r2SCAN gives an O atom (bonded to 1 In, 1 Ga and 1 Zn; to 2 In, 1 Ga and 1 Zn without the defect; 1.72 Å from the defect) at an O vacancy (charge +2; the missing O was bonded to 2 Ga and 1 Zn; nearest metals Ga at 1.8 Å, Zn at 2.0 Å, Ga at 2.1 Å, Ga at 3.3 Å and Ga at 3.7 Å) in amorphous InGaZnO4 of low density (5.53 g/cm³) (remark: not checked against measurements; a learned potential made the glass; without the cell's charged background, about 0.2 eV higher per unit of positive charge; with the core hole its sign may differ) an O 1s binding energy shift without final-state effects, relative to the O average in the defect-free film of 0.10 eV and a change in the atom's initial-state O 1s binding energy on introducing the defect of 0.50 eV.